Simulation summary

Compound & Space group & Functional & Remark & E$_{form}$ [eV atom⁻¹] \\
\hline
S$_4$SiTi & Cmmm & PBEsol & - & -0.84 \\
AgBaBi & P6$_3$/mmc & RPBE & - & -0.72 \\
C$_2$K$_2$Pt & P$\bar{3}$m1 & r2SCAN & - & -0.23 \\
GePt$_2$Si & Pmn2$_1$ & SCAN & doubtful: it includes the strain energy of another functional's geometry & -0.69 \\